Computed values

crystal  case  theory  remark  smallest bond length between Cl of the adsorbate and B of the surface [angstrom]  smallest bond length between O of the adsorbate and B of the surface [angstrom]  longest Mo-Cl bond length in the adsorbate [angstrom]  adsorbate Mo–O bond length [angstrom]
adsorbed MoOCl₄ on Mo(110) with preadsorbed B at 23.2 atoms/nm²  in-plane cell area 1.12 nm²  rev-vdW-DF2  an adsorbed state may be short-lived  1.89  1.38  2.63  1.84